DFT results

formula; system; method; ⟨d(Mg–C)⟩ over 4 C neighbors of the defect Mg [angstrom]
4H-SiC; magnesium substituting for silicon (Mg_{Si}), 4H structure, net charge -2, C3v-symmetric geometry; HSE06 at r²SCAN's lattice; 2.085